Computed values

* Lu3Sb3TeO12 [P1]: HSE06+D3 mean distance from Lu to its 3 nearest neighbours 2.228 Å